DFT results

Within DFT (r2SCAN), PdSnSb [P21/c] is found to have a Re εr at 633 nm wavelength of 0.70 and an imaginary part of the dielectric constant at a wavelength of 633 nm of 32.

Hf4PdGa3 [Pmm2] was studied in DFT (r2SCAN), where its Re εr at 633 nm wavelength equals -2.3 and its imaginary part of the dielectric constant at a wavelength of 633 nm equals 16.

Sr2Ag5In5 [Pmmm] was studied in DFT (r2SCAN), where its Re εr at 633 nm wavelength equals -8.3 and its imaginary part of the dielectric constant at a wavelength of 633 nm equals 20.

TaRhAu2 [Pmma] was studied in DFT (r2SCAN), where its Re εr at 633 nm wavelength equals 5.2 and its imaginary part of the dielectric constant at a wavelength of 633 nm equals 22.

Within DFT (r2SCAN), Sc5Mg2Ni2Pd [P4/mbm] is found to have a Re εr at 633 nm wavelength of -5.4 and an imaginary part of the dielectric constant at a wavelength of 633 nm of 14.

Within DFT (r2SCAN), Ta3Nb2B6 [Cmmm] is found to have a Re εr at 633 nm wavelength of -1.1 and an imaginary part of the dielectric constant at a wavelength of 633 nm of 20.

Within DFT (r2SCAN), LiYbPd2Sn4 [Amm2] is found to have a Re εr at 633 nm wavelength of -0.38 and an imaginary part of the dielectric constant at a wavelength of 633 nm of 19.

CaLa5Au6 [Immm] was studied in DFT (r2SCAN), where its Re εr at 633 nm wavelength equals -7.5 and its imaginary part of the dielectric constant at a wavelength of 633 nm equals 16.

WMo2 [Cmmm] was studied in DFT (r2SCAN), where its Re εr at 633 nm wavelength equals 3.8 and its imaginary part of the dielectric constant at a wavelength of 633 nm equals 27.

Within DFT (r2SCAN), IrAuZn [P4/nmm] is found to have a Re εr at 633 nm wavelength of -8.5 and an imaginary part of the dielectric constant at a wavelength of 633 nm of 27.

Within DFT (r2SCAN), Ta2V3Mn [R-3m] is found to have a Re εr at 633 nm wavelength of 6.6 and an imaginary part of the dielectric constant at a wavelength of 633 nm of 44.

Within DFT (r2SCAN), BaRhZn4 [Pmma] is found to have a Re εr at 633 nm wavelength of -7.8 and an imaginary part of the dielectric constant at a wavelength of 633 nm of 13.